Computed values

amorphous InGaZnO4 (cooled at 3 K/ps), In atom (bonded to 5 O at 2.11 to 2.35 Å), defect-free, quenched sample 1; r²SCAN with semicore states (remark: such values missed their lab check, which had only other elements; a learned potential made the glass); indium-115 quadrupolar coupling C_Q: -222 MHz
amorphous oxide with a metal composition of In:Ga:Zn = 2:2:1, In atom (bonded to 7 O; to 6 O without the defect; 2.81 Å from the defect) at interstitial H (charge -1; as a hydroxyl; nearest metals Zn at 2.4 Å, In at 2.7 Å, In at 2.8 Å, Ga at 2.9 Å and In at 3.1 Å); r2SCAN (remark: such values missed their lab check, which had only other elements; a learned potential made the glass; metals trap two of the electrons, and in HSE06 such forms are almost never as stable as charge +1); indium-115 quadrupolar coupling C_Q: 159 MHz; η (EFG): 0.62
amorphous In-Ga-Zn oxide (In:Ga:Zn = 4:1:1), In atom (bonded to 5 O; 2.56 Å from the defect) at interstitial H (charge +1; as a hydroxyl; nearest metals In at 2.4 Å, In at 2.6 Å, In at 2.7 Å, Zn at 2.7 Å and In at 3.1 Å); HSE06 on r²SCAN geometries (remark: such values missed their lab check, which had only other elements; a learned potential made the glass; the sign means little, as η is near 1); indium-115 quadrupolar coupling C_Q: -70 MHz
amorphous oxide with a metal composition of In:Ga:Zn = 2:1:1, In atom (bonded to 6 O at 2.06 to 2.25 Å), undefected host, quenched structure no. 6; r2SCAN (remark: such values missed their lab check, which had only other elements; a learned potential made the glass); indium-115 quadrupolar coupling C_Q: -261 MHz; η (EFG): 0.23
amorphous oxide with a metal composition of In:Ga:Zn = 3:1:2, In atom (bonded to 5 O and 1 H; to 6 O without the defect; 1.88 Å from the defect) at interstitial H (charge -1; as H on metal; nearest metals Zn at 1.8 Å, In at 1.9 Å, Zn at 2.5 Å, In at 2.7 Å and Ga at 3.3 Å); HSE06 on r²SCAN geometries (remark: such values missed their lab check, which had only other elements; a learned potential made the glass; usually not the lowest form at this charge; includes a lasting rearrangement of the glass); indium-115 quadrupolar coupling C_Q: 161 MHz
amorphous oxide with a metal composition of In:Ga:Zn = 10:1:1, In atom (bonded to 6 O; to 5 O without the defect; 3.35 Å from the defect) at an O vacancy (charge +2; the missing O was bonded to 3 In; nearest metals In at 1.7 Å, In at 2.3 Å, In at 2.4 Å, In at 3.1 Å and In at 3.3 Å); r2SCAN (remark: such values missed their lab check, which had only other elements; a learned potential made the glass; includes a lasting rearrangement of the glass; the sign means little, as η is near 1); indium-115 quadrupolar coupling C_Q: -267 MHz; η (EFG): 0.90
amorphous In-Ga-Zn oxide (In:Ga:Zn = 4:2:3), In atom (bonded to 5 O; 2.96 Å from the defect) at interstitial H (charge -1; as H on metal; nearest metals In at 1.9 Å, In at 2.1 Å, In at 3.0 Å, Zn at 3.3 Å and Ga at 3.6 Å); HSE06 on r²SCAN geometries (remark: such values missed their lab check, which had only other elements; a learned potential made the glass; usually not the lowest form at this charge); indium-115 quadrupolar coupling C_Q: 216 MHz
non-crystalline In-Zn oxide of metal composition In:Zn = 1:2, In atom (bonded to 5 O at 2.11 to 2.19 Å), undefected host, quenched structure no. 1; LAK on r²SCAN geometries (remark: such values missed their lab check, which had only other elements; a learned potential made the glass); indium-115 quadrupolar coupling C_Q: 208 MHz
amorphous In-Zn oxide (In:Zn = 2:1), In atom (bonded to 6 O; 3.69 Å from the defect) at an O vacancy holding one H (charge -1; as H on metal; the missing O was bonded to 3 In; nearest metals In at 1.5 Å, In at 2.1 Å, In at 2.4 Å, Zn at 2.4 Å and In at 3.6 Å); r2SCAN (remark: such values missed their lab check, which had only other elements; a learned potential made the glass; it may ionize in a larger cell; metals trap two of the electrons, and in HSE06 such forms are almost never as stable as charge +1; includes a lasting rearrangement of the glass); indium-115 quadrupolar coupling C_Q: 198 MHz; η (EFG): 0.60
amorphous oxide with a metal composition of In:Ga:Zn = 5:1:3, In atom (bonded to 5 O at 2.07 to 2.17 Å) (the lower in coupling of 2 such), undefected host, quenched structure no. 4; HSE06 on r²SCAN geometries (remark: such values missed their lab check, which had only other elements; a learned potential made the glass; the sign means little, as η is near 1); indium-115 quadrupolar coupling C_Q: 204 MHz
non-crystalline In2O3, In atom (bonded to 6 O at 2.09 to 2.53 Å), undefected host, quenched structure no. 1; r2SCAN (remark: such values missed their lab check, which had only other elements; a learned potential made the glass); indium-115 quadrupolar coupling C_Q: -270 MHz; η (EFG): 0.60
amorphous oxide with a metal composition of In:Ga:Zn = 1:2:1, In atom (bonded to 6 O; 3.52 Å from the defect) at an O vacancy holding one H (charge -1; as H on metal; the missing O was bonded to 1 In, 2 Ga and 1 Zn; nearest metals Ga at 1.8 Å, In at 2.0 Å, In at 2.2 Å, Zn at 2.5 Å and In at 3.2 Å); HSE06 on r²SCAN geometries (remark: such values missed their lab check, which had only other elements; a learned potential made the glass; the structure isn't a minimum in HSE06; metals trap two of the electrons, and in HSE06 such forms are almost never as stable as charge +1); indium-115 quadrupolar coupling C_Q: -436 MHz
amorphous In-Ga-Zn oxide (In:Ga:Zn = 2:1:2), In atom (neighbours O at 2.11, 2.19, 2.24, 2.26 and 2.27 Å; H at 1.86 Å; nearest metal In at 3.26 Å; 1.86 Å from the defect) at interstitial H (charge -1; as H on metal; nearest metals In at 1.9 Å, In at 2.0 Å, Zn at 3.1 Å, Zn at 3.3 Å and Zn at 3.5 Å); LAK on r²SCAN geometries (remark: such values missed their lab check, which had only other elements; a learned potential made the glass; usually not the lowest form at this charge; includes a lasting rearrangement of the glass; the sign means little, as η is near 1); indium-115 quadrupolar coupling C_Q: 118 MHz; η (EFG): 0.90
non-crystalline In-Zn oxide of metal composition In:Zn = 5:1, In atom (bonded to 5 O; 3.66 Å from the defect) at an O vacancy holding one H (charge -1; as H on metal; the missing O was bonded to 3 In; nearest metals In at 1.9 Å, In at 2.0 Å, In at 2.4 Å, In at 2.7 Å and Zn at 4.0 Å); HSE06 on r²SCAN geometries (remark: such values missed their lab check, which had only other elements; a learned potential made the glass; the structure isn't a minimum in HSE06; it may ionize in a larger cell; metals trap two of the electrons, and in HSE06 such forms are almost never as stable as charge +1); indium-115 quadrupolar coupling C_Q: -232 MHz
amorphous In-Ga oxide (In:Ga = 3:1), In atom (bonded to 6 O; 2.21 Å from the defect) at an O vacancy (charge +2; the missing O was bonded to 2 In and 2 Ga; nearest metals In at 2.2 Å, Ga at 2.4 Å, In at 2.5 Å, Ga at 2.6 Å and Ga at 3.4 Å); r2SCAN (remark: such values missed their lab check, which had only other elements; a learned potential made the glass; includes a lasting rearrangement of the glass); indium-115 quadrupolar coupling C_Q: -177 MHz; η (EFG): 0.87